First-principles data

formula; space group; system; method; remark; result
V2CSi(11-20) surface; #166; slab thickness = 8.6 Å; r²SCAN; -; density of states N(E) averaged over approximately E_F ± 0.2 eV 0.664 states/eV per atom
TiNbGe2Si2(100) surface; #5; slab thickness = 6.4 Å; PBE; -; density of states N(E) averaged over approximately E_F ± 0.2 eV 0.560 states/eV per atom
LaIrP(110) surface; #109; slab thickness = 5.8 Å; r²SCAN; -; density of states N(E) averaged over approximately E_F ± 0.2 eV 0.413 states/eV per atom
Fe4Co; I4/mmm; (001) surface, 14.3 Å film; AM05; -; "density of states N(E) averaged over approximately E_F ± 0.2 eV 1.009 states/eV per atom; degree of spin polarisation around E_F -54.93 %; maximum local spin moment 3.076 μB"
GeSi4C; Cm; -; PBE; -; density of states N(E) averaged over approximately E_F ± 0.2 eV 0.068 states/eV per atom
PdPt5Ge3; #38; -; PBEsol; -; density of states N(E) averaged over approximately E_F ± 0.2 eV 0.213 states/eV per atom
palladium ditelluride; -; film, in (10-10) orientation,, ≈11 Å thick, Te → Se substitution at the outermost Te sites; r²SCAN; -; density of states N(E) averaged over approximately E_F ± 0.2 eV 0.468 states/eV per atom
AgO; -; (101) film, about 8 Å thick; LDA; -; density of states N(E) averaged over approximately E_F ± 0.2 eV 0.571 states/eV per atom
Ta2TiC3(001) surface; #71; slab thickness = 9.3 Å; r²SCAN; -; density of states N(E) averaged over approximately E_F ± 0.2 eV 0.322 states/eV per atom
CoCuSi2; Pmc21; -; PBE; -; density of states N(E) averaged over approximately E_F ± 0.2 eV 0.320 states/eV per atom
NiAs-type nickel bismuthide; #194; -; PBE+rVV10L; -; "density of states N(E) averaged over approximately E_F ± 0.2 eV 0.658 states/eV per atom; mean magnitude of the group velocity on the Fermi surface 5.895 10⁵ m/s"
Ni2Ge; Pnma; (001) surface, 7.3 Å film; PBE; -; density of states N(E) averaged over approximately E_F ± 0.2 eV 0.612 states/eV per atom
W2Mo; Cmmm; (010) surface, 4.8 Å film; r²SCAN; -; density of states N(E) averaged over approximately E_F ± 0.2 eV 1.848 states/eV per atom
Ta5VC6; C2/m; (100) surface, 6.6 Å film; r²SCAN; -; density of states N(E) averaged over approximately E_F ± 0.2 eV 0.378 states/eV per atom
δ-titanium hydride(110) surface; -; slab thickness = 10.9 Å; r²SCAN; -; density of states N(E) averaged over approximately E_F ± 0.2 eV 0.504 states/eV per atom
B20 AuBe(001) surface; -; slab thickness = 4.7 Å; PBE; -; density of states N(E) averaged over approximately E_F ± 0.2 eV 0.389 states/eV per atom
pseudobrookite-type trititanium pentoxide(001) surface; -; slab thickness = 14.6 Å; LDA; -; density of states N(E) averaged over approximately E_F ± 0.2 eV 0.483 states/eV per atom
ScRu; -; (110) film, about 9 Å thick, with Al for the outermost Sc; PBE; -; density of states N(E) averaged over approximately E_F ± 0.2 eV 1.044 states/eV per atom
TiPt3; -; film, in (111) orientation,, ≈9 Å thick, Pt → Ni substitution at the outermost Pt sites; rVV10; -; density of states N(E) averaged over approximately E_F ± 0.2 eV 0.662 states/eV per atom
eta-AuSn4; Ccce; (001) surface, 6.7 Å film; rev-vdW-DF2; -; density of states N(E) averaged over approximately E_F ± 0.2 eV 0.548 states/eV per atom
MnCo(11-20) surface; #187; slab thickness = 4.9 Å; LDA; doubtful; density of states N(E) averaged over approximately E_F ± 0.2 eV 1.952 states/eV per atom
δ′-NbN; P63/mmc; -; AM05; -; "density of states N(E) averaged over approximately E_F ± 0.2 eV 0.212 states/eV per atom; mean magnitude of the group velocity on the Fermi surface 4.496 10⁵ m/s"
rock-salt hafnium nitride(001) surface; -; slab thickness = 9.1 Å; PW91; -; density of states N(E) averaged over approximately E_F ± 0.2 eV 0.445 states/eV per atom
B1 cadmium oxide(001) surface; -; slab thickness = 16.3 Å; revPBE+D3(BJ); -; density of states N(E) averaged over approximately E_F ± 0.2 eV 0.038 states/eV per atom